First-principles data

ThTe2I2 (space group C2/m); r2SCAN, averaged at 300 K; mean hole effective mass m_h* 1.17 m0